According to GGA-PBEsol, LiYPtPb (F-43m) has a bulk modulus of 94 GPa.